DFT results

PET-OMat-S (machine-learned potential) predicts that double perovskite MoMgSr2O6 (I4/m, tetragonal) (+1.2% uniaxial strain parallel to [100]) (remark: without LO-TO splitting) has a top zone-centre optical mode of 772 cm⁻¹.